Computed values

Within HSE06, KBrF2 (P63/mmc) is found to have a theoretical electronic band gap of 4.33 eV.